compound & space group & case & theory & remark & total magnetic moment per cell [μ_B] & largest local magnetic moment (spin contribution) [μ_B] \\
\hline
In6Se5S & P3m1 & Zn substituting for In (site 2 of 6), 1 in 18 & r2SCAN+D3(BJ) & doubtful & 0.138 & 0.014 \\
As3 B1 In2 & P3m1, No. 156 & substitutional Fe impurity at the In site (site 4 of 4), 1/16 substitution & PBEsol & doubtful & 3.075 & 2.299 \\